DFT results

Calculations on an isolated Li⁰–Ca⁰ atom pair (lowest electronic state found, unrestricted calculation) with scalar-relativistic MP2 (remark: unlike r2SCAN's) yield a number of unpaired electrons (n_α − n_β) at r = 1.6 Å of 1.
Calculations on an isolated Br⁰–Te⁰ atom pair (lowest electronic state found, unrestricted calculation) with scalar-relativistic r2SCAN yield a number of unpaired electrons (n_α − n_β) at r = 0.7 Å of 3, a number of unpaired electrons (n_α − n_β) at r = 0.8 Å of 1, a number of unpaired electrons (n_α − n_β) at r = 0.9 Å of 1, a number of unpaired electrons (n_α − n_β) at r = 1 Å of 1, a number of unpaired electrons (n_α − n_β) at r = 1.1 Å of 1 and a number of unpaired electrons (n_α − n_β) at r = 1.2 Å of 1.
With scalar-relativistic LDA, we obtain for an isolated In⁰–Au⁰ atom pair (lowest electronic state found, unrestricted calculation) (remark: unlike r2SCAN's) a number of unpaired electrons (n_α − n_β) at r = 0.6 Å of 2.
With scalar-relativistic r2SCAN, we obtain for an isolated P⁰–Os⁰ atom pair (lowest electronic state found, unrestricted calculation) a number of unpaired electrons (n_α − n_β) at r = 0.25 Å of 1, a number of unpaired electrons (n_α − n_β) at r = 0.3 Å of 3, a number of unpaired electrons (n_α − n_β) at r = 0.35 Å of 3, a number of unpaired electrons (n_α − n_β) at r = 0.4 Å of 1, a number of unpaired electrons (n_α − n_β) at r = 0.45 Å of 1 and a number of unpaired electrons (n_α − n_β) at r = 0.5 Å of 1.
With scalar-relativistic r2SCAN, we obtain for an isolated B⁰–Te⁰ atom pair (lowest electronic state found, unrestricted calculation) a number of unpaired electrons (n_α − n_β) at r = 0.15 Å of 1, a number of unpaired electrons (n_α − n_β) at r = 0.2 Å of 1, a number of unpaired electrons (n_α − n_β) at r = 0.25 Å of 1, a number of unpaired electrons (n_α − n_β) at r = 0.3 Å of 1, a number of unpaired electrons (n_α − n_β) at r = 0.35 Å of 1 and a number of unpaired electrons (n_α − n_β) at r = 0.4 Å of 1.
Calculations on an isolated Ni⁰–Zr⁰ atom pair (lowest electronic state found, unrestricted calculation) with scalar-relativistic r2SCAN yield a number of unpaired electrons (n_α − n_β) at r = 0.25 Å of 0.00, a number of unpaired electrons (n_α − n_β) at r = 0.3 Å of 0.00, a number of unpaired electrons (n_α − n_β) at r = 0.35 Å of 0.00, a number of unpaired electrons (n_α − n_β) at r = 0.4 Å of 0.00, a number of unpaired electrons (n_α − n_β) at r = 0.45 Å of 0.00 and a number of unpaired electrons (n_α − n_β) at r = 0.5 Å of 0.00.
With scalar-relativistic Hartree-Fock, we obtain for an isolated Ru⁰–Ir⁰ atom pair (lowest electronic state found, unrestricted calculation) (remark: unlike r2SCAN's) a number of unpaired electrons (n_α − n_β) at r = 0.9 Å of 5 and a number of unpaired electrons (n_α − n_β) at r = 1.8 Å of 5.
Calculations on an isolated pair of neutral Ru and Ag atoms (lowest electronic state found, spin-unrestricted) with scalar-relativistic PBE0 (remark: unlike r2SCAN's) yield a number of unpaired electrons (n_α − n_β) at r = 1.5 Å of 1 and a number of unpaired electrons (n_α − n_β) at r = 1.6 Å of 1.
With scalar-relativistic r2SCAN, we obtain for an isolated Hf⁰–W⁰ atom pair (lowest electronic state found, unrestricted calculation) a number of unpaired electrons (n_α − n_β) at r = 1 Å of 0.00, a number of unpaired electrons (n_α − n_β) at r = 1.1 Å of 0.00, a number of unpaired electrons (n_α − n_β) at r = 1.2 Å of 0.00, a number of unpaired electrons (n_α − n_β) at r = 1.3 Å of 0.00, a number of unpaired electrons (n_α − n_β) at r = 1.4 Å of 0.00 and a number of unpaired electrons (n_α − n_β) at r = 1.5 Å of 0.00.
With scalar-relativistic Hartree-Fock, we obtain for an isolated Sc⁰–Xe⁰ atom pair (lowest electronic state found, unrestricted calculation) (remark: unlike r2SCAN's) a number of unpaired electrons (n_α − n_β) at r = 1 Å of 5 and a number of unpaired electrons (n_α − n_β) at r = 1.5 Å of 3.
Calculations on an isolated F⁰–W⁰ atom pair (lowest electronic state found, unrestricted calculation) with scalar-relativistic CCSD(T) (remark: unlike r2SCAN's) yield a number of unpaired electrons (n_α − n_β) at r = 1.6 Å of 3.
Calculations on an isolated Cr⁰–Co⁰ atom pair (lowest electronic state found, unrestricted calculation) with scalar-relativistic r2SCAN yield a number of unpaired electrons (n_α − n_β) at r = 1.4 Å of 3 and a number of unpaired electrons (n_α − n_β) at r = 1.5 Å of 3.
Calculations on an isolated pair of neutral K and Sn atoms (lowest electronic state found, spin-unrestricted) with scalar-relativistic r2SCAN yield a number of unpaired electrons (n_α − n_β) at r = 1.2 Å of 1, a number of unpaired electrons (n_α − n_β) at r = 1.3 Å of 1, a number of unpaired electrons (n_α − n_β) at r = 1.4 Å of 1, a number of unpaired electrons (n_α − n_β) at r = 1.5 Å of 1, a number of unpaired electrons (n_α − n_β) at r = 1.6 Å of 1 and a number of unpaired electrons (n_α − n_β) at r = 1.8 Å of 1.
Calculations on an isolated O⁰–Fe⁰ atom pair (lowest electronic state found, unrestricted calculation) with scalar-relativistic r2SCAN yield a number of unpaired electrons (n_α − n_β) at r = 0.9 Å of 0.00, a number of unpaired electrons (n_α − n_β) at r = 1 Å of 0.00, a number of unpaired electrons (n_α − n_β) at r = 1.1 Å of 4, a number of unpaired electrons (n_α − n_β) at r = 1.2 Å of 4, a number of unpaired electrons (n_α − n_β) at r = 1.3 Å of 4 and a number of unpaired electrons (n_α − n_β) at r = 1.4 Å of 4.
With scalar-relativistic PBE0, we obtain for an isolated Br⁰–Ta⁰ atom pair (lowest electronic state found, unrestricted calculation) (remark: unlike r2SCAN's) a number of unpaired electrons (n_α − n_β) at r = 0.4 Å of 0.00, a number of unpaired electrons (n_α − n_β) at r = 1.3 Å of 2, a number of unpaired electrons (n_α − n_β) at r = 1.4 Å of 2, a number of unpaired electrons (n_α − n_β) at r = 1.5 Å of 2, a number of unpaired electrons (n_α − n_β) at r = 1.6 Å of 2 and a number of unpaired electrons (n_α − n_β) at r = 1.8 Å of 2.
With scalar-relativistic MP2, we obtain for an isolated Kr⁰–Sr⁰ atom pair (lowest electronic state found, unrestricted calculation) (remark: unlike r2SCAN's) a number of unpaired electrons (n_α − n_β) at r = 0.3 Å of 0.00, a number of unpaired electrons (n_α − n_β) at r = 1 Å of 0.00 and a number of unpaired electrons (n_α − n_β) at r = 1.3 Å of 0.00.
Calculations on an isolated Mo⁰–Pb⁰ atom pair (lowest electronic state found, unrestricted calculation) with scalar-relativistic r2SCAN yield a number of unpaired electrons (n_α − n_β) at r = 0.4 Å of 2, a number of unpaired electrons (n_α − n_β) at r = 0.45 Å of 4, a number of unpaired electrons (n_α − n_β) at r = 0.6 Å of 0.00, a number of unpaired electrons (n_α − n_β) at r = 0.7 Å of 0.00, a number of unpaired electrons (n_α − n_β) at r = 0.8 Å of 0.00 and a number of unpaired electrons (n_α − n_β) at r = 0.9 Å of 0.00.
With scalar-relativistic ωB97M-V, we obtain for an isolated P⁰–Ti⁰ atom pair (lowest electronic state found, unrestricted calculation) (remark: unlike r2SCAN's) a number of unpaired electrons (n_α − n_β) at r = 1.1 Å of 1, a number of unpaired electrons (n_α − n_β) at r = 1.4 Å of 1 and a number of unpaired electrons (n_α − n_β) at r = 1.5 Å of 1.
Calculations on an isolated Be⁰–Ca⁰ atom pair (lowest electronic state found, unrestricted calculation) with scalar-relativistic r2SCAN yield a number of unpaired electrons (n_α − n_β) at r = 1.3 Å of 2, a number of unpaired electrons (n_α − n_β) at r = 1.4 Å of 2, a number of unpaired electrons (n_α − n_β) at r = 1.6 Å of 2, a number of unpaired electrons (n_α − n_β) at r = 1.8 Å of 2, a number of unpaired electrons (n_α − n_β) at r = 2 Å of 2 and a number of unpaired electrons (n_α − n_β) at r = 2.2 Å of 2.
With scalar-relativistic r2SCAN, we obtain for an isolated Zn⁰–Pd⁰ atom pair (lowest electronic state found, unrestricted calculation) a number of unpaired electrons (n_α − n_β) at r = 1.4 Å of 0.00, a number of unpaired electrons (n_α − n_β) at r = 1.5 Å of 0.00, a number of unpaired electrons (n_α − n_β) at r = 1.6 Å of 0.00, a number of unpaired electrons (n_α − n_β) at r = 1.8 Å of 0.00, a number of unpaired electrons (n_α − n_β) at r = 2 Å of 0.00 and a number of unpaired electrons (n_α − n_β) at r = 2.2 Å of 0.00.
Calculations on an isolated Si⁰–Lu⁰ atom pair (lowest electronic state found, unrestricted calculation) with scalar-relativistic Hartree-Fock (remark: unlike r2SCAN's) yield a number of unpaired electrons (n_α − n_β) at r = 0.3 Å of 3, a number of unpaired electrons (n_α − n_β) at r = 0.8 Å of 5, a number of unpaired electrons (n_α − n_β) at r = 0.9 Å of 5 and a number of unpaired electrons (n_α − n_β) at r = 2.2 Å of 3.
Calculations on an isolated neutral La–La atom pair (lowest electronic state found, unrestricted calculation) with scalar-relativistic ωB97M-V (remark: unlike r2SCAN's) yield a number of unpaired electrons (n_α − n_β) at r = 0.4 Å of 2, a number of unpaired electrons (n_α − n_β) at r = 2 Å of 0.00 and a number of unpaired electrons (n_α − n_β) at r = 2.6 Å of 0.00.
Calculations on an isolated Al⁰–Ir⁰ atom pair (lowest electronic state found, unrestricted calculation) with scalar-relativistic r2SCAN (remark: spin-contaminated, so the true ground state's may differ) yield a number of unpaired electrons (n_α − n_β) at r = 1.2 Å of 0.00 and a number of unpaired electrons (n_α − n_β) at r = 1.3 Å of 0.00.
With scalar-relativistic ωB97M-V, we obtain for an isolated Mg⁰–Sr⁰ atom pair (lowest electronic state found, unrestricted calculation) (remark: unlike r2SCAN's) a number of unpaired electrons (n_α − n_β) at r = 0.7 Å of 2, a number of unpaired electrons (n_α − n_β) at r = 0.8 Å of 2, a number of unpaired electrons (n_α − n_β) at r = 0.9 Å of 2, a number of unpaired electrons (n_α − n_β) at r = 1 Å of 2, a number of unpaired electrons (n_α − n_β) at r = 2.6 Å of 0.00 and a number of unpaired electrons (n_α − n_β) at r = 2.8 Å of 0.00.
With scalar-relativistic r2SCAN, we obtain for an isolated pair of neutral Pd and Ta atoms (lowest electronic state found, spin-unrestricted) a number of unpaired electrons (n_α − n_β) at r = 1.6 Å of 3, a number of unpaired electrons (n_α − n_β) at r = 1.8 Å of 3, a number of unpaired electrons (n_α − n_β) at r = 2 Å of 3 and a number of unpaired electrons (n_α − n_β) at r = 2.2 Å of 3.
Calculations on an isolated Ti⁰–Pb⁰ atom pair (lowest electronic state found, unrestricted calculation) with scalar-relativistic LDA (remark: unlike r2SCAN's) yield a number of unpaired electrons (n_α − n_β) at r = 1.8 Å of 0.00, a number of unpaired electrons (n_α − n_β) at r = 2 Å of 0.00 and a number of unpaired electrons (n_α − n_β) at r = 2.2 Å of 0.00.
With scalar-relativistic r2SCAN, we obtain for an isolated Si⁰–Kr⁰ atom pair (lowest electronic state found, unrestricted calculation) a number of unpaired electrons (n_α − n_β) at r = 0.5 Å of 4, a number of unpaired electrons (n_α − n_β) at r = 0.6 Å of 4, a number of unpaired electrons (n_α − n_β) at r = 0.8 Å of 2, a number of unpaired electrons (n_α − n_β) at r = 0.9 Å of 2, a number of unpaired electrons (n_α − n_β) at r = 1 Å of 2 and a number of unpaired electrons (n_α − n_β) at r = 1.1 Å of 2.
Calculations on an isolated Cl⁰–K⁰ atom pair (lowest electronic state found, unrestricted calculation) with scalar-relativistic MP2 (remark: unlike r2SCAN's) yield a number of unpaired electrons (n_α − n_β) at r = 0.7 Å of 2 and a number of unpaired electrons (n_α − n_β) at r = 1 Å of 0.00.
Calculations on an isolated Mn⁰–Te⁰ atom pair (lowest electronic state found, unrestricted calculation) with scalar-relativistic LDA (remark: unlike r2SCAN's) yield a number of unpaired electrons (n_α − n_β) at r = 0.4 Å of 1, a number of unpaired electrons (n_α − n_β) at r = 1 Å of 1, a number of unpaired electrons (n_α − n_β) at r = 1.2 Å of 1, a number of unpaired electrons (n_α − n_β) at r = 1.3 Å of 3, a number of unpaired electrons (n_α − n_β) at r = 1.5 Å of 3 and a number of unpaired electrons (n_α − n_β) at r = 1.6 Å of 3.
Calculations on an isolated I⁰–Hf⁰ atom pair (lowest electronic state found, unrestricted calculation) with scalar-relativistic PBE0 (remark: unlike r2SCAN's) yield a number of unpaired electrons (n_α − n_β) at r = 0.4 Å of 3 and a number of unpaired electrons (n_α − n_β) at r = 1.6 Å of 1.
Calculations on an isolated F⁰–Se⁰ atom pair (lowest electronic state found, unrestricted calculation) with scalar-relativistic r2SCAN yield a number of unpaired electrons (n_α − n_β) at r = 0.45 Å of 1, a number of unpaired electrons (n_α − n_β) at r = 0.5 Å of 1, a number of unpaired electrons (n_α − n_β) at r = 0.6 Å of 1, a number of unpaired electrons (n_α − n_β) at r = 0.7 Å of 1, a number of unpaired electrons (n_α − n_β) at r = 0.8 Å of 1 and a number of unpaired electrons (n_α − n_β) at r = 0.9 Å of 1.
With scalar-relativistic MP2, we obtain for an isolated pair of neutral Cr and Kr atoms (lowest electronic state found, spin-unrestricted) (remark: unlike r2SCAN's) a number of unpaired electrons (n_α − n_β) at r = 0.7 Å of 0.00.